Simulation summary

With transition-state theory on optB88-vdW//r²SCAN+rVV10, we obtain for the reaction MoOCl4 → MoOCl3* + Cl* at a full inhibitor layer of butanethiol (bound by BuSH → C4H9S* + ½ H2; 5.6 per nm²), less one molecule per cell, on bare TiN(100) surface (1.78 nm² cell, gas at 10 Pa) (remark: not checked against measurements; from a constrained structure, not a true saddle; other bonds change too; the inhibitors move aside, over an unknown barrier; the reference layer relaxed to a lower form; the top may be a constrained point on the way into the layer; with estimated vibrations) a log10(k_rev/s⁻¹) at 400 °C of 7.5.